When a vacancy of C next to a vacancy of C in C (space group Fd-3m) (charge 0, spin 1, about C2 symmetry, nucleus: C with 4 C at 1.54 to 1.55 Å, 4.44 Å from the atom with the most spin, mean of 2 alike) is calculated with hybrid DFT (HSE06) (remark: the ground state is unsure; may be spin-contaminated), the smallest-magnitude principal component of the carbon-13 HFC tensor is 11.4 MHz, the intermediate-magnitude principal value of the ¹³C hyperfine tensor is 11.6 MHz, the largest-magnitude principal value of the ¹³C hyperfine tensor is 17.5 MHz and the core contribution to A_iso(¹³C) is -1.90 MHz.

When B on Si's site next to B on Si's site in 4H-SiC (space group P63mc) (4H polytype, charge -1, spin 1/2, on the hexagonal site of Si and the hexagonal site of Si, about C1 symmetry, nucleus: C with 1 B at 1.67 Å and 2 Si at 1.87 Å, with the most spin) is calculated with hybrid DFT (HSE06), the smallest-magnitude principal component of the carbon-13 HFC tensor is 15.8 MHz, the intermediate-magnitude principal value of the ¹³C hyperfine tensor is 16.4 MHz, the largest-magnitude principal value of the ¹³C hyperfine tensor is 176 MHz and the core contribution to A_iso(¹³C) is -61.5 MHz.